DFT results

* alpha-quartz SiO2, (V_O + As_Si) complex, spin magnetic moments of 0 and 1 μB in charge states +1 and 0, respectively, metastable in charge state 0: HISS offset ΔQ of the potential energy curve minima for charge states +1 and 0 9.98 amu^½ Å, maximum displacement of any atom between the q = +1 and q = 0 geometries 0.89 angstrom
* diamond cubic Si [Fd-3m], interstitial H next to interstitial O, net spin 0 μB at charge +1 and 1 μB at charge 0: DD-r2SCAN (remark: one charge is never the lowest (negative U)) offset ΔQ of the potential energy curve minima for charge states +1 and 0 0.96 amu^½ Å, maximum displacement of any atom between the q = +1 and q = 0 geometries 0.10 angstrom